Calculations on Si-site Mn at the commensurate tetragonal MoSi2(110)/TiN(111) heterointerface, N-terminated on the TiN side (one solute atom per 0.71 nm², matched at 4:9 surface cells, rotated by 0.1°, TiN strained by 0.9% and 0.6%) with RPBE (remark: not checked against measurements; an idealized interface, with no sites tried inside the TiN; the solute relaxes over 1 Å off that site) yield a solute binding energy at the most stable site relative to a substitutional site in bulk MoSi2, negative if bound of -1.40 eV.
With r²SCAN, we obtain for MoSi2 (C11b), (114)[1-10] symmetric tilt GB, Si on Mo site (substituting on the most compressed Mo site, one antisite atom per 0.81 nm²) (remark: not checked against measurements) a segregation energy relative to a substitutional site in bulk MoSi2 (negative = favorable segregation) of -0.64 eV.
Calculations on substitutional Ru on Si sites at the MoSi2(110)/TaN(0001) interface (tetragonal MoSi2, Ta-terminated WC-type TaN) (one solute atom per 0.71 nm², matched at 4:9 surface cells, rotated by 0.1°, TaN strained by 2.8% and 2.5%) with GGA-PBEsol (remark: not checked against measurements; an idealized interface, with no sites tried inside the TaN) yield a solute binding energy at the most stable site relative to a substitutional site in bulk MoSi2, negative if bound of -3.11 eV.
Calculations on S substituting for Si at the coincidence interface of tetragonal MoSi2(110) with O-terminated α-quartz SiO2(0001) (one solute atom per 1.59 nm², matched at 9:7 surface cells, rotated by 19°, SiO2 strained by 4.4% and 4%) with RPBE (remark: not checked against measurements; an idealized interface, with no sites tried inside the SiO2; the partner has distorted) yield a solute binding energy at the most stable site relative to a substitutional site in bulk MoSi2, negative if bound of -2.35 eV.
With r²SCAN, we obtain for Si substituting for Mo at the coincidence interface of tetragonal MoSi2(110) with Si-terminated 3C-SiC(111) (substituting for Mo 2.8 Å from the interface plane, one antisite atom per 0.71 nm², matched at 4:9 surface cells, rotated by 0.1°, SiC strained by -2% and -2.3%) (remark: not checked against measurements; an idealized interface, with no sites tried inside the SiC) a segregation energy relative to a substitutional site in bulk MoSi2 (negative = favorable segregation) of -1.61 eV.
Calculations on Cu substituting for Mo at the coincidence interface of tetragonal MoSi2(110) with bcc Ta(110) (substituting on the most compressed Mo site, one solute atom per 1.06 nm², matched at 3:7 surface cells, rotated by 24.7°, Ta strained by 1.4% and -3.1%) with r²SCAN (remark: not checked against measurements; an idealized interface, with no sites tried inside the Ta) yield a segregation energy relative to a substitutional site in bulk MoSi2 (negative = favorable segregation) of -0.07 eV.